r2SCAN run on HgBe4STe4 (R3m) finished: lowest Γ-point phonon frequency excluding acoustic modes (imaginary reported as negative) = 21.43 cm⁻¹